When Cr3AgSe8 (chromium silver selenide) (C2/m, no. 12) is calculated with r2SCAN meta-GGA (remark: doubtful: it includes the strain energy of another functional's geometry), the energy of formation is -0.22 eV/atom. We ran r2SCAN meta-GGA on MnCuSi2 (manganese copper silicide) (P21, no. 4) and found that its energy of formation is -0.09 eV/atom. When YRuIr intermetallic (Imma, no. 74) is calculated with PET-MAD-S 1.6 (machine-learned potential), the energy of formation is -0.60 eV/atom. When Li2LaYS4 (lithium lanthanum yttrium sulfide) (I-4m2, no. 119) is calculated with DFT (PBEsol), the energy of formation is -1.86 eV/atom. When CNZr4 (Cmmm, no. 65) is calculated with MACE-MPA-0 (machine-learned potential), the energy of formation is -0.94 eV/atom. When Ti4N5 (titanium nitride) (I4/m, no. 87) is calculated with DFT (PBEsol), the energy of formation is -1.69 eV/atom. When FeCo2Pt5Ni2 intermetallic (P2/m, no. 10) is calculated with HSE06 hybrid DFT, the energy of formation is -0.48 eV/atom. We ran r2SCAN meta-GGA on LaZrAgN (lanthanum zirconium silver nitride) (Cmcm, no. 63) and found that its energy of formation is -1.07 eV/atom. We ran HSE06 hybrid DFT on MgLi2SnS4 (magnesium lithium tin sulfide) (I-42m, no. 121) and found that its energy of formation is -1.15 eV/atom. When Rb2CaH4 (rubidium calcium hydride) (I4/mmm, no. 139) is calculated with RPA@r2SCAN (remark: doubtful: it includes the strain energy of another functional's geometry), the energy of formation is -0.43 eV/atom. When Pb4SSeTe2 (Imma, no. 74) (Imma site ordering, fraction of unlike pairs = 46%) is calculated with PET-OMat-S (machine-learned potential), the energy of formation is -0.47 eV/atom. When AuCu4In intermetallic (Cmmm, no. 65) is calculated with r2SCAN meta-GGA, the energy of formation is -0.03 eV/atom. When Ge3S3SeZn (R3m, no. 160) is calculated with PET-OMat-S (machine-learned potential) (remark: doubtful: it relaxed to a cell whose proportions differ from the given one's by over 8%), the energy of formation is -0.30 eV/atom. When ScHfZrTi5 intermetallic (Amm2, no. 38) is calculated with DFT (PBEsol), the energy of formation is 0.03 eV/atom. When Hf3Mn2Ag intermetallic (P4/mmm, no. 123) is calculated with PET-OMat-S (machine-learned potential), the energy of formation is -0.17 eV/atom. We ran PET-OMat-S (machine-learned potential) on cadmium sulphide (Cmcm, no. 63) (remark: doubtful: it includes the strain energy of another functional's geometry) and found that its energy of formation is -0.40 eV/atom. When CdS (P63mc) is measured, the formation enthalpy is -161.9 kJ/mol (single crystal, 298 K).